crystal, space group, case, theory, remark, result, measured
Cs2UO2(P2O7), Pmmn, "vanadium substitutional on U, at the allowed chemical potentials that minimize its formation energy", r2SCAN with HSE06 band edges, -, defect formation energy at the valence band maximum (q = 0) 2.60 eV; defect formation energy at the valence band maximum (q = -1) 4.04 eV, -
lithium metagermanate (Li2GeO3), Cmc2_1, Ge self-interstitial, HSE06, further charges may be stable, (2+/4+) level relative to the valence band maximum 1.69 eV; (2+/4+) level's depth below the conduction band minimum 3.98 eV; (0/2+) level's depth below the conduction band minimum 1.64 eV, -
CsLiOsH6, Cm, 189Os Mössbauer spectrum, r²SCAN, -, quadrupole coupling eQV_zz at the Os site 28.51 mm/s; principal component of the electric field gradient at the osmium site 40.0 ×10²¹ V/m²; asymmetry parameter η of the Os EFG tensor 0.07, -
chalcopyrite silver gallium sulfide, I-42d, using the r²SCAN-relaxed structure, "G0W0@r2SCAN, plus r2SCAN's shift by spin-orbit coupling", -, computed minimum direct band gap 2.58 eV, band gap = 2.73 eV (direct)
TiMnNi2Ir2Al2, P-4m2, -, r²SCAN, -, principal component of the electric field gradient at the iridium site -7.28 ×10²¹ V/m²; asymmetry parameter η of the Ir EFG tensor 0.34; magnitude of the Ir quadrupole coupling constant 144 MHz; highest NQR transition frequency for Ir 73.2 MHz, -
SrCu2O4, I4_1/a, -, GW (G0W0@r2SCAN), -, computed minimum direct band gap 1.78 eV; Z factor at the valence band edge 0.64; QP renormalization factor Z_CBM 0.66; computed electronic band gap Eg with SOC included 1.78 eV; computed smallest direct gap including spin–orbit coupling (SOC) 1.78 eV, -
ZnGe(PO4)2, C2/m, evaluated at temperature T = 300 K, r²SCAN, -, phonon thermal conductivity (κph) 3.6 W m⁻¹ K⁻¹; κL (isotopically pure) 3.6 W m⁻¹ K⁻¹; phonon thermal diffusivity Dph 1.4 mm²/s; mode-heat-capacity-weighted average anharmonic linewidth as a percentage of frequency 3.1, -
Cu3SbSe3, Pnma, "neutral vacancy on the Sb sublattice, in the antimony-rich limit", r²SCAN, "ends as another defect, in which one Cu atom has left its own site and ends 1.1 Å from the empty one", formation enthalpy -0.13 eV, -
PdO2, Pnnm, holes, HSE06 with spin–orbit coupling, -, Seebeck coefficient S at T = 900 K and doping concentration 1e+18 cm⁻³ 824 μV/K; Seebeck coefficient S at T = 900 K and doping concentration 1e+19 cm⁻³ 678 μV/K; Seebeck coefficient S at T = 900 K and doping concentration 1e+20 cm⁻³ 481 μV/K; Seebeck coefficient S at T = 900 K and doping concentration 1e+21 cm⁻³ 293 μV/K, -
Na2LiRhO4, P2/m, -, r2SCAN with spin–orbit coupling, -, magnetocrystalline anisotropy coefficient 0.15 MJ/m³; E_MCA 0.077 meV per magnetic atom, -
V3FeRu2, P4/mmm, -, r2SCAN with spin–orbit coupling, -, magnetocrystalline anisotropy coefficient -0.16 MJ/m³; E_MCA -0.040 meV per magnetic atom, -
Cr3Rh2Ir3, Immm, -, r2SCAN with spin–orbit coupling, -, magnetocrystalline anisotropy coefficient 7.74 MJ/m³; E_MCA 1.8 meV per magnetic atom; anisotropy field Ba 84 T; dimensionless magnetic hardness (κ) 13.54; upper limit of the energy product 11 kJ/m³, -
Ge0.938Pd0.062S, Pnma, substitutionally disordered alloy, HSE06, "The cell didn't keep the structure that is given, since its layers have bonded to each other (one Pd-S contact between them has closed from 3.23 to 2.46 Å), so its values are those of a distorted form", computed energy gap 1.02 eV, -
SrZr4(AsO4)6, R-3, evaluated at temperature T = 300 K, r²SCAN, -, percentage contribution of four-phonon processes to the scattering of heat-carrying phonons 18; off-diagonal contribution to lattice thermal conductivity in percent 52, -
Nb2IrTe6, C2/m, 193Ir nuclear gamma resonance (NGR) spectrum, r2SCAN+rVV10, -, Ir quadrupole splitting -1.98 mm/s; principal component of the electric field gradient at the iridium site -12.3 ×10²¹ V/m²; asymmetry parameter η of the Ir EFG tensor 0.49, -
bismuth titanate (Bi4Ti3O12), Pc, "neutral vacancy on the Ti sublattice, 2a site (0.83, 0.25, 0.49), Ti-rich conditions", r²SCAN, -, unrelaxed defect formation energy 16.50 eV, -
cotunnite-type thorium disulfide, -, -, HSE06 with spin–orbit coupling, -, Seebeck tensor component Sbb at 900 K without doping 87 μV/K, -
ordered BaTe0.5Se2.5, Cm, -, r2SCAN+rVV10, -, Se a-axis RMS displacement at 298 K 0.130 angstrom; b-axis RMS displacement of Se at 298 K 0.111 angstrom; rms vibrational amplitude of selenium in the c direction at 298 K 0.115 angstrom, -
ScCo5P2, Immm, -, r2SCAN with spin–orbit coupling, -, magnetocrystalline anisotropy coefficient 0.19 MJ/m³; E_MCA 0.022 meV per magnetic atom, -
CuInO(PO4), Pnma, "neutral vacancy on the In sublattice, in the indium-rich limit", r²SCAN, "ends as Cu on In's site, 3.4 Å from a vacancy of Cu", formation enthalpy 7.34 eV, -
Zr3Au2Zn9, Immm, -, r²SCAN, -, principal component of the electric field gradient at the gold site -14.3 ×10²¹ V/m²; asymmetry parameter η of the Au EFG tensor 0.16; magnitude of the Au quadrupole coupling constant 189 MHz; highest NQR transition frequency for Au 94.8 MHz, -
cubic Laves phase TaBe2, -, -, r²SCAN, -, energy of the lowest-lying plasmon 18.77 eV, -
CsAuGa2, Cmcm, 197Au Mössbauer spectrum, r²SCAN, -, Au quadrupole splitting 2.53 mm/s; principal component of the electric field gradient at the gold site 23.8 ×10²¹ V/m²; asymmetry parameter η of the Au EFG tensor 0.07, -
Fe2IrSi, Immm, -, r²SCAN, -, asymmetry parameter η of the Si EFG tensor 0.59, -